Calculated properties

1. PdRh$_9$Cr$_2$ (P4/mmm): r2SCAN formation energy -0.09 eV per atom
2. Sr2InO3Br (P4/nmm): r²SCAN+rVV10 energy above hull 25 meV/atom, cohesive energy 4.90 eV/atom, density 5.49 g/cm³